r2SCAN predicts that Pt$_2$Ag$_2$Hg in No. 139 (no spin) has a volume of 16.9 Å³ per atom.
r2SCAN gives BiScSiO$_5$ in No. 14 a volume of 13.4 Å³ per atom.
HSE06 gives SrZrN2 in R-3m a volume of 14.4 Å³ per atom.
r2SCAN gives LaZr2N4 in Fd-3m a volume of 15.3 Å³ per atom.